crystal; space group; method; elastic constant C44 [GPa]; elastic constant C55 [GPa]; elastic constant C66 [GPa]; elastic constant C15 [GPa]; elastic constant C25 [GPa]; elastic constant C35 [GPa]
CaAg2TiF8; P2/m; r2SCAN; 11.0; 17.3; 14.9; -7.1; -0.8; -3.6